DFT results

* the reaction NH3* + Cl* → NH2* + HCl* on Si-terminated tetragonal MoSi2(112): harmonic transition-state theory on r2SCAN+rVV10//rev-vdW-DF2 (remark: the same calculation in rev-vdW-DF2 missed its lab check on barriers; a lower minimum lies just before the saddle) log10 of the forward rate constant in s⁻¹ (200 °C, per site at unit coverages) 1.4, log10 of the forward rate constant in s⁻¹ (300 °C, per site at unit coverages) 3.7, log10 of the forward rate constant in s⁻¹ (400 °C, per site at unit coverages) 5.3
* cyclo[C(C(C)(CH$_{3}$))CHCHC(CH$_{3}$)CHCH]* → cyclo[C(C(C)(CH$_{3}$))CHCHC(CH$_{2}$)CHCH]* + H* on Ru(0001): harmonic transition-state theory on r2SCAN+rVV10//rev-vdW-DF2 (remark: the same calculation in rev-vdW-DF2 missed its lab check on barriers) log10 of the forward rate constant in s⁻¹ (200 °C) 8.5, log10 of the forward rate constant in s⁻¹ (300 °C) 9.2, log10 of the forward rate constant in s⁻¹ (400 °C) 9.7, log10 of the backward rate constant in s⁻¹ (300 °C, per site at unit coverages) 5.0
* reaction Rh(acac)(CO)2* + O* → Rh(acac)(CO)* + CO2* on Rh(211), acac: acetylacetonate: harmonic transition-state theory on rev-vdW-DF2 (remark: this method missed its lab check on barriers; the path may rise further; only an estimate, as no saddle converged) log10 of the forward rate constant in s⁻¹ (200 °C, per site at unit coverages) -8.3, log10 of the forward rate constant in s⁻¹ (300 °C, per site at unit coverages) -4.7, log10 of the forward rate constant in s⁻¹ (400 °C, per site at unit coverages) -2.2, log10 of the backward rate constant in s⁻¹ (300 °C, per site at unit coverages) -0.8
* the reaction MoF* + H* → Mo* + HF* on Mo/N-terminated β-Mo2N(001): harmonic transition-state theory on optB88-vdW//rev-vdW-DF2 (remark: the same calculation in rev-vdW-DF2 missed its lab check on barriers; the saddle is only one stage's, and another may be higher; DFT didn't follow the whole path) log10 of the forward rate constant in s⁻¹ (200 °C, per site at unit coverages) -12.1, log10 of the forward rate constant in s⁻¹ (300 °C, per site at unit coverages) -7.6, log10 of the forward rate constant in s⁻¹ (400 °C, per site at unit coverages) -4.5, log10 of the backward rate constant in s⁻¹ (300 °C, per site at unit coverages) 11.2